Crystal & Symmetry & System & Functional & Remark & Result \\
\hline
a free-standing (101) film of 6 cation layers cut from tetragonal (P42/nmc) ZrO2 & - & indexed on a 3.6 × 3.6 × 5.2 Å cell, bare, doped with 1 Al for Zr and 1 F for O per 45 Å² cell, dopants in the second cation layer & r2SCAN+rVV10 & not checked against measurements & average bond-vector distortion on doping, cation layer 1 counted from the dopant side 0.47 angstrom; average bond-vector distortion on doping, cation layer 2 counted from the dopant side 0.29 angstrom; average bond-vector distortion on doping, cation layer 3 counted from the dopant side 0.12 angstrom; average bond-vector distortion on doping, cation layer 4 counted from the dopant side 0.04 angstrom; average bond-vector distortion on doping, cation layer 5 counted from the dopant side 0.02 angstrom; average bond-vector distortion on doping, cation layer 6 counted from the dopant side 0.02 angstrom \\
clean β-Ga2O3(010) surface & - & F atom (bonded to Ga of the surface) of reacted WF6 (split into F5W (on Ga and O) and F (on Ga)), θ = 0.73 nm⁻² & r2SCAN on r2SCAN+rVV10 geometries & the surface is metastable, as it has a lower form; other products may be lower & ground-state q_Bader(F) -0.73 e; Bader charge on F in the core-hole state, including the charge of the hole 0.03 e; ΔN_Bader of the adsorbate (core-hole state minus ground state, overestimates charge transfer) 0.22 \\
beta-Si3N4 & - & complex of a hafnium-on-silicon substitution and a carbon-on-silicon substitution, spin-polarized, total moment 0 μB at charge state -2 and 1 μB at charge state -3 & DD-r2SCAN & it has rearranged away from the named sites; from an extrapolated curve; such barriers missed their lab check, and real ones can be far lower & classical electron capture barrier at charge -2 from the configuration coordinate diagram 0.26 eV \\
COH(a) → CO(a) + H(a) on Ti5Si3(0001)-Si/Ti & - & - & RPBE//rev-vdW-DF2 & not checked against measurements; the program warned about an electronic state & reaction energy E_rxn, non-interacting separate adsorbates -1.91 eV \\
antipolar o-HfO2 (Pbca) containing 12.5% Al and 6.25% Si on a cation basis plus compensating V_O on 3.12% of the O sublattice & - & no applied stress, one SQS realization with cell contents Hf26Al4Si2O62 & r2SCAN+rVV10 & not checked against measurements & relative energy (polar Pca2_1 phase = 0) -21.7 meV per formula unit \\
the reaction MoH2Cp2* → MoHCp2* + H* on Mo(321) precovered with 10.8 NH per nm² & - & 1.67 nm² cell & rev-vdW-DF2 & this method missed its lab check on clean surfaces' barriers; no saddle, as the path falls straight to the products & apparent barrier along the proposed path, referenced to the gas-phase reactant -0.34 eV \\
monoclinic HfO2 & #14 & complex of an yttrium-on-hafnium substitution and a nitrogen-on-oxygen substitution, charge +3, spin 1/2, on the O site with 3 Hf at a mean 2.08 Å, about C1 symmetry, nucleus: N with 2 O at 1.34 to 1.36 Å, 2 Hf at 2.47 to 2.58 Å and 1 Y at 2.95 Å, part of the defect and with the most spin & r2SCAN on HSE06 geometries & - & C_Q(¹⁴N) 4.95 MHz; spin density integrated over the atom's Voronoi cell 0.647 electrons \\
Cl_i in amorphous In2O3 & - & averaged across sites & HSE06 hybrid DFT & a learned potential made the glass; not checked against measurements; a lower hop is often missed; one hop doesn't show how mobile it is & minimum hopping barrier E_b of Cl in charge state -1 1.76 eV \\
polar orthorhombic HfO2 (space group Pca2_1) with 6.25% of the cations replaced by Ba and 6.25% by W & - & no applied stress, one SQS realization with cell contents Hf28Ba2W2O64 & r2SCAN+rVV10 & - & density 10.143 g/cm³; effective IR-active phonon frequency 274 1/cm \\
otherwise H-covered Si(001)-2×1 & - & band of the symmetric Si-B stretch of BH2 bonded to two Si (one mode per cell) at the reacting site after the step B2H6(g) → BH3* + BH3(g) (at the two atoms of one dimer (bare Si and bare Si)), 2.4 nm² cell & rev-vdW-DF2 & not checked against measurements; the product may have lower forms & infrared intensity per cell for polarization perpendicular to the surface 0.3 km/mol \\
amorphous phase of In-Ga-Zn-O with 3:1:1 cation stoichiometry & - & In atom (with a share of the trapped electrons; neighbours O at 2.15, 2.20, 2.24, 2.27 and 2.44 Å; nearest metal In at 2.93 Å; 1.95 Å from the defect) at an O vacancy (charge 0; the missing O was bonded to 3 In and 1 Zn; nearest metals In at 2.0 Å, In at 2.1 Å, Zn at 2.5 Å, In at 2.7 Å and Zn at 2.9 Å) & HSE06 on r2SCAN geometries & such values missed their lab check, which had only other elements; a learned potential made the glass; it may ionize in a larger cell & C_Q(¹¹⁵In) -120 MHz; asymmetry parameter of the nuclear quadrupole interaction 0.79 \\
HfSiO4 & #141 & zinc-on-hafnium substitution, spin-polarized, total moment 1 μB at charge state -1 and 0 μB at charge state -2 & HSE06 hybrid DFT & one charge is never the lowest (negative U) & (−1/−2) charge transition level above the VBM 1.06 eV; (−1/−2) charge transition level below the CBM 6.18 eV \\
orthorhombic Sb2Se3 & Pnma & Ba on Sb's site, on the 4c site with 6 Se neighbours at a mean 2.95 Å & HSE06 hybrid DFT & - & distance between Ba and its nearest neighbor Se in the +1 charge state 3.14 angstrom; distance of the Ba atom from the lattice site, charge +1 0.75 angstrom; distance between Ba and its nearest neighbor Se in the -1 charge state 3.16 angstrom; distance of the Ba atom from the lattice site, charge -1 0.53 angstrom \\
Ti2AlN & #194 & vacancy-mediated migration of palladium, substitutional on the Al site, paired with V_Al & r2SCAN meta-GGA & this method missed its lab check & activation energy of diffusion at a fixed vacancy concentration 0.83 eV \\
rutile TiO2 with 1 In for Ti and 1 F for O in 16 formula units & - & lowest arrangement found, stress-free, space group Cm, the ideal rutile cell's axes a ≤ b, single domain at 0 K and fixed strain & DFT-LDA & the same calculation in r2SCAN+rVV10 missed its lab check; functionals disagree on how polar it is; the cell is polar, so this may be a frozen ferroelectric's response; undoped rutile TiO2 comes out much too soft & average static dielectric constant 354; ε_s along a 296; static dielectric constant along b 296; static dielectric tensor component ε_cc 469 \\
4H-SiC & P63mc & Nb on Si's site, 4H polytype, charge -1, spin 1, on the quasi-cubic site of Si, about C3v symmetry, nucleus: C with 3 Si at 1.85 Å and 1 Nb at 2.23 Å, 2.23 Å from the atom with the most spin & r2SCAN on HSE06 geometries & in a test radical the isotropic part was over 25% off the all-electron value & A_iso(¹³C) -8.61 MHz; anisotropic ¹³C HFC A_aniso (A∥ = A_iso + 2A_aniso) 0.02 MHz \\
gaseous SiF3(NCO) & - & name: trifluoro(isocyanato)silane & G0W0@ωB97X-D3(BJ)//ωB97X-D3(BJ) & not checked against measurements & BE of occupied level 9 (levels counted from the highest, degeneracies grouped) 21.9 eV; BE of occupied level 10 (levels counted from the highest, degeneracies grouped) 30.2 eV; BE of occupied level 11 (levels counted from the highest, degeneracies grouped) 35.2 eV; BE of occupied level 12 (levels counted from the highest, degeneracies grouped) 38.3 eV; BE of occupied level 13 (levels counted from the highest, degeneracies grouped) 39.2 eV \\
SiBrI3* dissociation to SiI3* + Br* over the hexagonal MoSi2(10-11) surface with Si termination & - & - & rev-vdW-DF2 & this method missed its lab check & E_TS − E_IS, with the adsorbed reactant as initial state 0.66 eV; TS energy vs. gas-phase reactant -0.07 eV \\
luzonite Ga3AlAs4 & P-43m & Cu on Ga's site, an ordered alloy & r2SCAN meta-GGA & this charge state isn't settled & distance between Cu and its nearest neighbor As in the 0 charge state 2.36 angstrom; distance of the Cu atom from the lattice site, charge 0 0.09 angstrom \\
Ge-I & - & complex of the fluorine interstitial and a substitutional gallium impurity, at the measured lattice, charge 0, atom: F with 1 Ge at 1.86 Å and 1 Ga at 1.93 Å, part of the defect & r2SCAN ΔSCF & such values missed their lab check, which had only other elements; one k-point can split like atoms by about 0.3 eV & F 1s core-level shift with respect to the fluorine interstitial in the -1 charge state 3.30 eV; initial-state contribution to the F 1s core-level shift relative to interstitial F in charge state -1 2.78 eV; core-hole screening contribution to the F 1s binding-energy shift with respect to the fluorine interstitial with charge -1 0.52 eV \\
clean nickel (111) surface & - & ordered monolayer of the thiol C12H23F3S (R-SH → RS* + ½ H2, R = 12,12,12-trifluorododecyl), 4.81 molecules/nm², 1 per cell & optB88-vdW on rev-vdW-DF2 geometries & this kind of calculation missed its lab check; such changes were mostly too negative; noisy by about 0.05 eV & Φ_coated − Φ_uncoated -0.16 eV \\
indium zinc oxide (amorphous, 1 In per 2 Zn) & - & O atom (neighbours In at 2.19 Å (which has 6 O), In at 2.19 Å (6 O), In at 2.26 Å (6 O), In at 2.39 Å (6 O); 2.49 Å from the defect) at interstitial H (charge -1; as H on metal; nearest metals Zn at 1.6 Å, In at 1.9 Å, Zn at 2.1 Å, Zn at 2.6 Å and Zn at 3.2 Å) & HSE06 on r2SCAN geometries & such values missed their lab check; a learned potential made the glass; usually not the lowest form at this charge & ¹⁷O QCC (C_Q) 2.84 MHz; asymmetry parameter of the nuclear quadrupole interaction 0.49 \\
ordered Hf0.5Zr0.5O2 & #7 & complex of the hydrogen interstitial and a tantalum-on-hafnium substitution, spin state with total moment 1 μB for defect charge -1 and 0 μB for defect charge -2, metastable form of the defect at charge -1 & HSE06 hybrid DFT & - & (−1/−2) charge transition level above the VBM 4.71 eV; (−1/−2) charge transition level below the CBM 0.91 eV \\
hydroxylated α-cristobalite SiO2(101) (single silanols, 4.9 OH/nm²) & - & reaction O-InMe(dmp)* + H2O → O-In(OH)(dmp)* + CH4 (co-reactant's ligand exchange; following O-H* + InMe2(dmp) → O-InMe(dmp)* + CH4; the grafted In is bonded to one O of the surface; dmp = 3-dimethylaminopropyl), slab area 1.63 nm² per cell & transition-state theory on RPBE//r2SCAN+rVV10 & r2SCAN+rVV10 missed its lab check on barriers & lg(r/s⁻¹) per vacant site for reaction from the gas phase at 100 °C and 1 Torr -10.8; lg(r/s⁻¹) per vacant site for reaction from the gas phase at 200 °C and 1 Torr -8.3; lg(r/s⁻¹) per vacant site for reaction from the gas phase at 300 °C and 1 Torr -6.6; lg(r/s⁻¹) per vacant site for reaction from the gas phase at 400 °C and 1 Torr -5.5; log10(k_f/s⁻¹) at 100 °C starting from the adsorbed pre-reaction complex -3.2; log10(k_f/s⁻¹) at 200 °C starting from the adsorbed pre-reaction complex 0.0 \\
InGaZnO4 (amorphous, low density, 4.75 g/cm³) & - & Ga atom (bonded to 4 O; 3.92 Å from the defect) at interstitial H (charge -1; as a hydroxyl; nearest metals Zn at 2.6 Å, Zn at 2.7 Å, In at 3.0 Å, Ga at 3.5 Å and In at 3.8 Å) & r2SCAN meta-GGA & such values missed their lab check; a learned potential made the glass; the structure isn't a minimum in HSE06; metals trap two of the electrons, and in HSE06 such forms are almost never as stable as charge +1; includes a lasting rearrangement of the glass; the sign means little, as η is near 1 & ⁷¹Ga quadrupolar coupling constant C_Q -11.8 MHz; asymmetry parameter of the nuclear quadrupole interaction 0.99 \\
extra H atom at an interstitial site near the amorphous Al2O3/amorphous Si3N4 interface & - & site in a-Si3N4 at 2.3 Å from interface no. 2, bound to 1 N in the +1 state and to 1 Al plus 1 Si in the -1 state & r2SCAN meta-GGA & one site in one model; its depth differs with its charge; the same calculation in HSE06 missed its lab check & (+1/-1) charge transition level above the a-Si3N4 VBM 1.27 eV \\
SiGe (F-43m) with Be on 3.12% of the Si sites (7.3×10²⁰ cm⁻³) & - & ordered alloy, periodic array of neutral dopants, at the undoped r2SCAN lattice, no spin-orbit coupling & r2SCAN meta-GGA & not checked against measurements & hole Fermi energy measured down from the top of the valence band 0.424 eV; energy difference between the conduction band edge and the Fermi level (E_c − E_F) 1.116 eV \\
tetragonal (P42/nmc) HfO2 with N on 3.12% of the anion sites and H on 3.12% of the anion sites & - & stress-free, Hf32O60N2H2 cell & HSE06 on r2SCAN+rVV10 geometries & the same calculation in r2SCAN+rVV10 missed its lab check & relative energy (polar Pca2_1 phase = 0) 69.1 meV per formula unit \\
W(110) substrate under thermal ALD cycles of tungstenocene dihydride followed by O2 & - & doses: 10 Pa for 2 s then 100 Pa for 10 s, with 5 s purges & a mean-field microkinetic model on rev-vdW-DF2 (worse than guessing on published processes) & this model missed its lab check; the growth of metal is probably false, as such processes give oxides; the precursor already loosens a ligand as it lands; the model has no sink for the precursor's carbon, so any that stays limits growth; saturation is unsure, as dense layers rebuild the surface; no growth of W, with solid W17O47 favoured; that may be false, as this functional puts deposition too far uphill & net growth per cycle (GPC) of W at 100 °C 0.00 atoms/nm²; net growth per cycle (GPC) of W at 200 °C 0.00 atoms/nm² \\
sinoite (Si2N2O) & - & complex of an oxygen-on-nitrogen antisite and a fluorine-on-oxygen substitution, charge +1, spin 1/2, about C1 symmetry, nucleus: N with 3 Si at 1.71 to 1.74 Å, 1.71 Å from the atom with the most spin & DD-PBE0 on HSE06 geometries & this charge is never the stable one & isotropic ¹⁴N hfcc 22.2 MHz; axial part b of the ¹⁴N hyperfine interaction (A∥ = a_iso + 2b) 2.35 MHz; C_Q(¹⁴N) -2.26 MHz; spin density integrated over the atom's Voronoi cell 0.046 electrons \\
near-interface Ga dangling bond with three N back-bonds at SiO2 on both polar faces of GaN & - & 0.7 Å into the GaN from interface 1, the Ga face, (0001), of GaN against SiO2, total charge 0, reaction: Ga• + HF → Ga-F + H & HSE06 hybrid DFT & one path at one site in one model; an end point may not be fully relaxed; may include a change elsewhere in the stack; not checked against measurements & ΔE of reaction, isolated reactants to isolated products 0.66 eV \\
6-layer stack of BN in Ab Bc Ab Bc Ca Bc stacking & - & atomic planes listed from the bottom, A/B/C for anions and a/b/c for cations & optB86b-vdW & not checked against measurements; this method probably binds layers somewhat too strongly & interlayer E_bind (per interface) 25.66 meV Å⁻² \\